hybrid DFT (HSE06) run on RhAl5 [P4/mmm] finished: electronic density of states near the Fermi level (within about 0.2 eV) = 0.307 states/eV per atom
DFT (r2SCAN) run on cadmium hafnate [R-3], same cell size and shape as CaHfO3 finished: computed minimum direct energy gap = 3.552 eV
r²SCAN+D3(BJ) run on KB3S5 [P1] finished: low-frequency dielectric constant = 6.0
TM run on Hf2ZrRu3Fe3Si3 [Imm2] finished: formation energy from the elements = -0.69 eV atom⁻¹
DFT (r2SCAN) run on CsRbCaThSe4 [P2/m] finished: theoretical density = 4.953 g cm⁻³, ⟨dNN⟩ = 3.086 angstrom, lattice parameter a = 7.550 angstrom, b = 4.395 angstrom, lattice constant c = 8.517 angstrom, β angle of the conventional unit cell = 107.0 °
DFT-PBEsol run on Mg2SeTe [P4/mmm] finished: second-order elastic constant C33 = 112.1 GPa, second-order elastic constant C44 = 34.37 GPa, νH = 0.229, longitudinal wave velocity of the polycrystalline aggregate = 4.798 km/s, aggregate shear-wave velocity VS = 2.846 km/s, Debye temperature ΘD from the average sound velocity = 329.4 K
optB88-vdW run on BaPtGa [P4/nmm] finished: electronic density of states near the Fermi level (within about 0.2 eV) = 0.740 states/eV per atom
MACE-MPA-0 (machine-learned potential) run on Cd2PtO4 [Pbam], same cell size and shape as Ca2PtO4 finished: frequency of the lowest Γ-point optical mode (negative values denote imaginary frequencies) = 63.22 cm⁻¹
WC run on KNaCdSnS4 [I-4] (remark: doubtful: it includes the strain energy of another functional's geometry) finished: excess enthalpy over a mechanical mixture of I-4 K2CdSnS4 and I-4 Na2CdSnS4 = -14.37 meV atom⁻¹
r²SCANh run on Hg2SeS [Cmmm] finished: excess enthalpy over a mechanical mixture of P42/mnm HgS and P42/mnm HgSe = 4.318 meV atom⁻¹
DFT (r2SCAN) run on Al4RhNi [I4/mmm], on the lattice of Mg4RhNi finished: ρ0 × λ (∥ c) = 25.62 10⁻¹⁶ Ω m²
optB88-vdW run on Hf2BSe [R3m] finished: average volume per atom = 17.0 Å^3/atom
OFR2 run on BaSrPdAg [Amm2] finished: electronic density of states near the Fermi level (within about 0.2 eV) = 0.502 states/eV per atom, Fermi velocity averaged over the Fermi surface = 4.854 10⁵ m/s
WC run on CoSn2 [Fm-3m], +1% biaxial strain in the (001) plane, other dimensions held finished: electronic density of states near the Fermi level (within about 0.2 eV) = 0.589 states/eV per atom, Fermi velocity averaged over the Fermi surface = 5.540 10⁵ m/s, strain energy per atom = 2.949 meV atom⁻¹, direction-averaged in-plane stress σip (positive for tension) = 2.347 GPa
SG4 run on SrCaLa2Rh [P4/mmm] finished: computed band gap Eg = 0.00 eV
DFT (LDA) run on LiSnN [P6_3mc], same cell size and shape as LiGeN finished: computed minimum direct energy gap = 1.234 eV
r²SCAN+D3(BJ) run on Tl3Ga3SeS2Te3 [P1] (remark: doubtful) finished: computed minimum direct energy gap = 1.001 eV
PET-OMat-S (machine-learned potential) run on MgCaSe2 [R3m] finished: formation energy from the elements = -1.47 eV atom⁻¹
hybrid DFT (HSE06) run on Ga3AlP2Sb2 [Cmm2] finished: computed minimum direct energy gap = 0.952 eV
DFT-PBEsol run on Fe3PtCo2 [Cmmm] finished: frequency of the lowest Γ-point optical mode (negative values denote imaginary frequencies) = 136.1 cm⁻¹
DFT-PBEsol run on Pb4SSe2Te [P-4m2] finished: direction-averaged hole mass mh (harmonic mean) = 0.486 mₑ
hybrid DFT (HSE06) run on LaYTa2O8 [P2] finished: computed band gap Eg = 5.57 eV
hybrid DFT (HSE06) run on CoPt3Ni4 [P4/mmm] (remark: doubtful: it relaxed to a cell whose proportions differ from the given one's by over 8%) finished: computed band gap Eg = 0.00 eV
DFT-PBEsol run on WTi2ZrC4 [R3m] finished: formation energy from the elements = -0.69 eV atom⁻¹